Computed values

crystal  space group  case  method  remark  result  measured
TbMn₈Ge₃  C2/c  -  PBE  -  E_f -0.14 eV/atom  -
CrF₃  R-3c  (0001) plane strained biaxially by +3.6%  r2SCAN  -  magnetization M 0.75 μ_B/atom  -
AuPb₄  Ccce  relaxed from Aea2  LDA  -  average DOS within approximately ±0.2 eV of the Fermi level 0.504 states/eV per atom; structural energy difference relative to the Ccce form 0.000 meV/atom  -
CsTlCl₃  Fm-3m  uniaxially strained by +1% along [111]  PBE+D3(BJ)  -  calculated band gap 0.98 eV  unstrained CsTlCl3 (perovskite): optical gap 2.5 eV (approximate value)
PtCuAl  F-43m  -  EAM (force field)  -  G_VRH 7.25 GPa; VRH Young's modulus 21.37 GPa; single-crystal elastic constant C11 171.1 GPa; single-crystal elastic constant C12 117.6 GPa; single-crystal elastic constant C44 1.73 GPa; isotropic Poisson ratio (VRH) 0.474  -
quadruple perovskite BiMn₇O₁₂  Cm  -  PBE+U  -  atomic volume 10.9 Å³/atom  -
GaBAs₂  R3m  -  PBE  -  min. optical phonon freq. at Γ (imag. as negative) 84.48 cm^-1  -
W₂S₃Se  Cm  -  PBE+D3(BJ)  -  calculated band gap 0.83 eV  -
beta-CuCl  -  -  PBEsol+D3  -  calculated band gap 0.28 eV  CuCl (F-43m): band gap 3.35 eV (298 K, direct)
zinc blende SnC  F-43m  -  PBE  -  mass per unit volume 6.584 g cm⁻³; mean nearest-neighbour distance 2.204 Å; unit cell dimension a 5.090 Å; ⟨d⟩ from the Sn site to its 4 NNs 2.204 Å  -
WMoS₂Te₂  P-6m2  (10-10) plane strained biaxially by -0.8%  LDA  -  atomic volume 19.8 Å³/atom  -
InAl₄N₅  R-3m  (0001) plane strained biaxially by -2.25%  mBJ  doubtful  m_e* 0.54 mₑ  -
Sn5GeSi4  Imm2  -2% biaxial strain in the (001) plane  PET-OMat-S (machine-learned potential)  -  atomic volume 27.6 Å³/atom  -
Mg₂CdZnO₄  P4/mmm  uniaxially strained by -2% along [110]  PBE  -  calculated band gap 0.22 eV  -
InTaAs₂Cl₂  Pm  (001) plane strained biaxially by +1.6%  PBE+D3(BJ)  -  E_strain 1.912 meV/atom; average of the two in-plane principal stresses (tension taken as positive) 0.793 GPa  -
MgCdHg₂Te₄  Pmm2  -  r2SCAN  -  unit cell dimension a 4.641 Å; lattice parameter b 9.272 Å; c 6.507 Å; mass per unit volume 6.216 g cm⁻³; mean nearest-neighbour distance 2.819 Å; minimum first-shell coordination distance d_min of Hg 2.845 Å  -